Simulation summary

| Formula | Symmetry | Method | Result |
|---|---|---|---|
| La3Zn2Al | P-3m1 | DFT-r2SCAN | plasma frequency ω$_p$ 3.00 eV; root-mean-square Fermi velocity 2.98 ×10⁵ m/s; resistivity–mean free path product (ρλ) 19.4 ×10⁻¹⁶ Ω m²; min. plasma freq. 2.95 eV; maximum Drude plasma frequency 3.03 eV; product of resistivity and electron mean free path along the most favourable axis 18.6 ×10⁻¹⁶ Ω m² |
| AgRaS$_3$Yb | C2/m | DFT-r2SCAN | ⟨V$_{Bader}$⟩(Ag) 21.0 Å3; ⟨V$_{Bader}$⟩(Ra) 29.5 Å3; ⟨V$_{Bader}$⟩(Yb) 15.0 Å3; ⟨V$_{Bader}$⟩(S) 28.6 Å3 |
| Eu$_3$GaP$_3$ | Cmce | r2SCAN+rVV10 | plasma frequency ω$_p$ 0.86 eV; root-mean-square Fermi velocity 1.42 ×10⁵ m/s; resistivity–mean free path product (ρλ) 109 ×10⁻¹⁶ Ω m²; min. plasma freq. 0.81 eV; maximum Drude plasma frequency 0.92 eV; product of resistivity and electron mean free path along the most favourable axis 98.5 ×10⁻¹⁶ Ω m² |
| La$_2$O$_2$Sc$_4$Sn$_3$ | I4/mmm | DFT-r2SCAN | reflectance at 450 nm 37 %; reflectance at 550 nm 41 %; reflectance at 633 nm 43 %; reflectance at 650 nm 43 % |
| As$_2$Au$_2$KLi$_2$ | R$\bar{3}$m | DFT-r2SCAN | asymmetry parameter of the electric field gradient at As 0.00; As NQCC (absolute value) 154 MHz; highest nuclear quadrupole resonance frequency of arsenic 77.1 MHz |
| Rh2CuZn8 | Immm | DFT-r2SCAN | Rh-site V$_{zz}$ -3.93 ×10²¹ V/m²; asymmetry parameter of the electric field gradient at Rh 0.86; Cu-site V$_{zz}$ -3.51 ×10²¹ V/m²; asymmetry parameter of the electric field gradient at Cu 0.48; Cu NQCC (absolute value) 18.7 MHz; highest nuclear quadrupole resonance frequency of copper 9.69 MHz |
| Cs$_2$SiTe$_4$ | C2/m | DFT-r2SCAN | r2SCAN E$_g$ w/o SOC 1.55 eV |
| C$_2$O$_{12}$P$_2$Sn$_4$ | P2$_1$/c | r2SCAN shifted to the HSE06 gap | E$_{onset}$ (direct absorption, α = 1/μm) 3.60 eV; theoretical optical absorption onset relative to E$_g$ 0.31 eV; E$_{onset}$ (direct absorption, α = 10/μm) 4.90 eV; absorption coefficient at 589 nm from direct transitions 0.00 per μm; ideal solar cell efficiency η (thickness L = 0.5 μm, direct absorption) 1.1 % |
| CuK$_4$O$_7$Si$_2$ | P$\bar{1}$ | r2SCAN+U | theoretical band gap 2.21 eV |
| Bi$_2$Sn$_3$Te$_6$ | R3m | r2SCAN+rVV10 | L* (CIELAB colour) 83; CIELAB a* -1; CIELAB yellow-blue coordinate b* -5; chroma in the CIE L*a*b* colour space 5 |
| Bi$_2$Se$_4$Zn | C2/m | r2SCAN shifted to the HSE06 gap + spin-orbit coupling | theoretical optical absorption onset relative to E$_g$ 0.14 eV; E$_{onset}$ (direct absorption, α = 10/μm) 1.65 eV; absorption coefficient at 589 nm from direct transitions 35 per μm; ideal solar cell efficiency η (thickness L = 0.5 μm, direct absorption) 28.5 % |
| IrSe$_4$Te | C2/m | r2SCAN+rVV10 | number of electrons in occupied 5d states per Ir atom 7.7; normalized first moment of the occupied Ir 5d projected density of states about E$_F$ -3.17 eV; number of electrons in occupied 5s states per Te atom 1.9; normalized first moment of the occupied Te 5s projected density of states about E$_F$ -12.22 eV; number of electrons in occupied 5p states per Te atom 3.3; number of electrons in occupied 4p states per Se atom 4.3 |
| Dy$_2$K$_3$NdO$_6$ | C2/m | DFT-r2SCAN | first-neighbor distance r(Dy–O) 2.31 Å; first-neighbor distance r(Nd–O) 2.40 Å; first-neighbor distance r(K–O) 2.74 Å |
| CCoPdSc$_2$ | P4/mmm | DFT-r2SCAN | reflectance at 450 nm 43 %; reflectance at 550 nm 45 %; reflectance at 633 nm 45 %; reflectance at 650 nm 45 % |
| KO$_6$PtSr$_3$ | R$\bar{3}$c | DFT-r2SCAN | Sr NQCC (absolute value) 65.6 MHz; highest nuclear quadrupole resonance frequency of strontium 10.9 MHz; O-site V$_{zz}$ 11.9 ×10²¹ V/m²; asymmetry parameter of the electric field gradient at O 0.21; O NQCC (absolute value) 7.38 MHz; highest nuclear quadrupole resonance frequency of oxygen 2.20 MHz |
| AuLa$_2$PdZn$_4$ | Amm2 | DFT-r2SCAN | absorption cross section per particle volume (C$_{abs}$/V) for a small sphere immersed in water, 400 to 700 nm 18 μm²/μm³; absorption cross section per particle volume (C$_{abs}$/V) for a small sphere immersed in water, 700 to 1350 nm 5.8 μm²/μm³ |
| C$_{10}$H$_{10}$BaO$_8$S$_2$ | C2/c | r2SCAN+rVV10 | ⟨V$_{Bader}$⟩(Ba) 24.0 Å3; ⟨V$_{Bader}$⟩(H) 4.3 Å3; ⟨V$_{Bader}$⟩(C) 10.7 Å3; ⟨V$_{Bader}$⟩(O) 16.7 Å3; ⟨V$_{Bader}$⟩(S) 5.0 Å3 |
| PdTi$_3$Zn$_2$ | P4mm | DFT-r2SCAN | average volume per atom 15.4 Å^3/atom |
| C$_2$CoTh | Amm2 | DFT-r2SCAN | stiffness matrix element C$_{44}$ 130 GPa; stiffness matrix element C$_{55}$ 91.6 GPa; stiffness matrix element C$_{66}$ 90.8 GPa |
| Au$_2$HfRh | Cmcm | DFT-r2SCAN | absorptive part of the interband relative permittivity at 0.5 eV 25; absorptive part of the interband relative permittivity at 0.75 eV 25; absorptive part of the interband relative permittivity at 1 eV 28; absorptive part of the interband relative permittivity at 1.25 eV 27; absorptive part of the interband relative permittivity at 1.5 eV 26; absorptive part of the interband relative permittivity at 2 eV 24 |
| C$_4$H$_5$N$_2$SCl | Cmcm | r2SCAN+rVV10 | hole effective mass along the b axis 1.6 m₀; hole effective mass along [001] 4.3 m₀; a-axis hole effective mass 7.3 m₀ |
| MnPW | P2$_1$/m | DFT-r2SCAN | average volume per atom 12.6 Å^3/atom |
| Hf2ZrInB | P4/mmm | DFT-r2SCAN | E$_{form}$ -0.47 eV/atom |
| In$_3$TaZr$_4$ | I4/mmm | DFT-r2SCAN | ⟨V$_{Bader}$⟩(Zr) 17.6 Å3; ⟨V$_{Bader}$⟩(Ta) 25.3 Å3; ⟨V$_{Bader}$⟩(In) 25.6 Å3 |
| As$_2$BaPd$_2$Pt | I4/mmm | DFT-r2SCAN | absorptive part of the interband relative permittivity at 3 eV 8.8; absorptive part of the interband relative permittivity at 5 eV 6.7 |
| AlCHf$_3$ | Cmcm | DFT-r2SCAN | shear modulus G 109 GPa; E-modulus 264 GPa; Poisson ratio 0.21; volumetric mass density 11 g/cc; bulk modulus 150 GPa; universal anisotropy 0.13 |
| Mg4IrPdIn2 | P-6m2 | DFT-r2SCAN | spectral width of the hyperbolic regime 0.00 eV; ⟨ε$_2$^inter⟩ (800–2500 nm) 22 |
| Ti2CrAg | P4/mmm | DFT-r2SCAN | average volume per atom 16.1 Å^3/atom |
| Ce$_4$N$_8$Pa$_3$U | R$\bar{3}$m | DFT-r2SCAN | m(Pa) 0.06 Bohr magnetons; m(U) -0.96 Bohr magnetons |
| Ga$_2$MgPd$_2$ | C2/c | DFT-r2SCAN | reflectance at 450 nm 51 %; reflectance at 550 nm 57 %; reflectance at 633 nm 61 %; reflectance at 650 nm 62 % |
| NiCu | Cm | r2SCAN + spin-orbit coupling | MCA constant 0.77 MJ/m³; E$_{MCA}$ 0.11 meV per magnetic atom |
| AuBBa$_2$Pd$_6$ | R$\bar{3}$m | DFT-r2SCAN | ε$_1$ at 633 nm 0.08; imaginary part of the dielectric constant at a wavelength of 633 nm 22 |